Calculations on a Si dangling bond (backed by two O and one Ge) with added H near the interface of SiO2 on Ge(001) (1.1 Å into the amorphous SiO2 from interface 2) with HSE06 (remark: one site in one model; a lower structure may be missing; this method missed its lab check) yield a binding energy (positive if bound) relative to interstitial H 7.0 Å into the Ge (Fermi level at the VBM of Ge) of 1.52 eV, a binding energy (positive if bound) relative to interstitial H 7.0 Å into the Ge (Fermi level at mid-gap of Ge) of 2.18 eV and a binding energy (positive if bound) relative to interstitial H 7.0 Å into the Ge (Fermi level at the CBM of Ge) of 2.22 eV.